Calculated properties

| Formula | System | Theory | Remark | Result |
|---|---|---|---|---|
| amorphous InGaZnO4 (a-InGaZnO4) | In atom (with a share of the trapped electrons; neighbours O at 2.08, 2.19, 2.27 and 2.47 Å; nearest metal In at 2.82 Å; 1.87 Å from the defect) at an O vacancy (charge 0; the missing O was bonded to 3 In and 1 Ga; nearest metals In at 1.9 Å, In at 2.0 Å, In at 2.5 Å, Ga at 2.5 Å and Ga at 2.9 Å) | DFT (r2SCAN) | such values missed their lab check, which had only other elements; a learned potential made the glass | ¹¹⁵In quadrupolar coupling constant C_Q -310 MHz; EFG asymmetry parameter η 0.53 |
| amorphous mixed oxide of indium, gallium and zinc in the atomic proportions 3:1:2 | In atom (bonded to 5 O at 2.07 to 2.41 Å), quenched sample no. 4, free of defects | r2SCAN with semicore states | such values missed their lab check, which had only other elements; a learned potential made the glass; the sign means little, as η is near 1 | ¹¹⁵In quadrupolar coupling constant C_Q 306 MHz |